First-principles data

When the complex formed by C substituting for Al and La substituting for Al in sapphire (aluminum(III) oxide) (charge +2, spin 1/2, about C1 symmetry, nucleus: Al with 6 O at 1.84 to 1.97 Å, 3.75 Å from the atom with the most spin) is calculated with DD-PBE0 on HSE06 geometries (remark: the isotropic part lacks core polarization), the a$_{iso}$(²⁷Al) is 13.7 MHz and the ²⁷Al anisotropic hyperfine constant b (A∥ = a + 2b) is 4.80 MHz.
We ran DD-PBE0 on HSE06 geometries on Mn on Al's site in wurtzite AlN (space group P63mc) (charge +1, spin 3/2, about Cs symmetry, nucleus: Al with 4 N at 1.87 to 1.94 Å, 3.05 Å from the atom with the most spin, mean of 2 alike) (remark: the isotropic part lacks core polarization) and found that its a$_{iso}$(²⁷Al) is 3.60 MHz and its ²⁷Al anisotropic hyperfine constant b (A∥ = a + 2b) is 0.81 MHz.
We ran DD-PBE0 on HSE06 geometries on the complex formed by Al substituting for Zr and N substituting for O in hafnium zirconate (space group Pc) (polar orthorhombic phase, Hf and Zr in alternate (001) planes, charge -1, spin 1/2, on the O site with 1 Hf and 2 Zr at a mean 2.11 Å, about C1 symmetry, nucleus: Al with 5 O at 1.92 to 2.06 Å and 1 N at 1.97 Å, part of the defect, 1.97 Å from the atom with the most spin) (remark: the isotropic part lacks core polarization) and found that its a$_{iso}$(²⁷Al) is -35.9 MHz and its ²⁷Al anisotropic hyperfine constant b (A∥ = a + 2b) is 0.88 MHz.